DFT results

At the harmonic transition-state theory on optB88-vdW//rev-vdW-DF2 level, the conversion of surface-bound MoO2Cl2 and SiH3 into surface-bound MoO2Cl and SiH3Cl on Mo(111) (remark: the same calculation in rev-vdW-DF2 missed its lab check on barriers; only an estimate, as no saddle converged) shows a log10 k_fwd (s⁻¹ per site, unit coverages) at 200 °C of -12.4, a log10 k_fwd (s⁻¹ per site, unit coverages) at 300 °C of -7.6, a log10 k_fwd (s⁻¹ per site, unit coverages) at 400 °C of -4.3 and a log10 of the reverse rate coefficient in s⁻¹ per surface site at 300 °C, for unit coverages of the reacting species of 2.0.
At the harmonic transition-state theory on RPBE//rev-vdW-DF2 level, C2H6* dissociation to C2H5* + H* at the (111) surface of rhodium (remark: the reactant is unbound in this method, so this means little) shows a log₁₀ of the forward rate constant k_f (s⁻¹) at 200 °C of 4.2, a log₁₀ of the forward rate constant k_f (s⁻¹) at 300 °C of 5.5 and a log₁₀ of the forward rate constant k_f (s⁻¹) at 400 °C of 6.5.
At the harmonic transition-state theory on optB88-vdW//rev-vdW-DF2 level, the reaction CCOH* → CCO* + H* on Ru(10-15) (remark: the same calculation in rev-vdW-DF2 missed its lab check on barriers) shows a log₁₀ of the forward rate constant k_f (s⁻¹) at 200 °C of 2.8, a log₁₀ of the forward rate constant k_f (s⁻¹) at 300 °C of 4.6, a log₁₀ of the forward rate constant k_f (s⁻¹) at 400 °C of 5.8 and a log10 of the reverse rate coefficient in s⁻¹ per surface site at 300 °C, for unit coverages of the reacting species of 0.5.
At the harmonic transition-state theory on optB88-vdW//rev-vdW-DF2 level, the reaction IrCp(CO)* → Ir(Cp)* + CO* on Ir(111) (remark: the same calculation in rev-vdW-DF2 missed its lab check on barriers) shows a log₁₀ of the forward rate constant k_f (s⁻¹) at 200 °C of 12.1, a log₁₀ of the forward rate constant k_f (s⁻¹) at 300 °C of 12.2, a log₁₀ of the forward rate constant k_f (s⁻¹) at 400 °C of 12.3 and a log10 of the reverse rate coefficient in s⁻¹ per surface site at 300 °C, for unit coverages of the reacting species of 8.0.
At the harmonic transition-state theory on RPBE//rev-vdW-DF2 level, the decomposition of CH2OH* into HCHO* and H* over Si/Ti-terminated TiSi2(131) in the C54 phase (lattice constants ordered a < b < c) shows a log₁₀ of the forward rate constant k_f (s⁻¹) at 200 °C of 8.1, a log₁₀ of the forward rate constant k_f (s⁻¹) at 300 °C of 8.9, a log₁₀ of the forward rate constant k_f (s⁻¹) at 400 °C of 9.4 and a log10 of the reverse rate coefficient in s⁻¹ per surface site at 300 °C, for unit coverages of the reacting species of 3.1.